We ran transition-state theory on RPBE//r2SCAN+rVV10 on the reaction Si2H6(g) → Si2H5* + H* (dissociative adsorption) at two neighbouring top atoms (bare Si and bare Si) on hydrogen-passivated silicon (111) surface outside the reaction site (surface cell area 1.15 nm²) (remark: r2SCAN+rVV10 missed its lab check on barriers; the saddle may be that of another motion) and found that its log₁₀ of the rate of crossing the barrier from the gas, per free site, in s⁻¹, at p = 1 Torr and T = 400 °C is -0.1, its log₁₀ of the rate of crossing the barrier from the gas, per free site, in s⁻¹, at p = 1 Torr and T = 600 °C is 0.4, its log₁₀ of the rate of crossing the barrier from the gas, per free site, in s⁻¹, at p = 1 Torr and T = 800 °C is 0.8 and its log₁₀ of the rate of crossing the barrier from the gas, per free site, in s⁻¹, at p = 1 Torr and T = 1000 °C is 1.0.